First-principles data

crystal	space group	method	volume [Å³ per atom]
LaZrBi	P4/nmm	vdW-DF2	32